First-principles data

Calculations on the reaction Ir(EtCp)(chd)* → Ir(cyclo[CH2CHCHCHCHCH])(EtCp)* + H* on Ir(111) precovered with 3.7 NH per nm² (1.61 nm² cell, chd: 1,3-cyclohexadiene) with harmonic transition-state theory on optB88-vdW//rev-vdW-DF2 (remark: the same calculation in rev-vdW-DF2 missed its lab check on clean surfaces' barriers; the layer has a lower arrangement that the search missed; the search may have missed a lower arrangement of the layer; may be too fast, as any rise to the separated fragments isn't counted) yield a log10 of the forward rate constant in s⁻¹ (200 °C) of 3.3, a log10 of the forward rate constant in s⁻¹ (300 °C) of 5.0 and a log10 of the forward rate constant in s⁻¹ (400 °C) of 6.2.

Calculations on the reaction AlH3(N(CH3)3)* → AlH2(N(CH3)3)* + H* on Mo(110) precovered with 2.9 (CH3)3CN per nm² (1.75 nm² cell) with harmonic transition-state theory on r2SCAN+rVV10//rev-vdW-DF2 (remark: the same calculation in rev-vdW-DF2 missed its lab check on clean surfaces' barriers; it may split as it lands; may be too fast, as any rise to the separated fragments isn't counted) yield a log10 of the forward rate constant in s⁻¹ (200 °C) of 11.8, a log10 of the forward rate constant in s⁻¹ (300 °C) of 12.1 and a log10 of the forward rate constant in s⁻¹ (400 °C) of 12.3.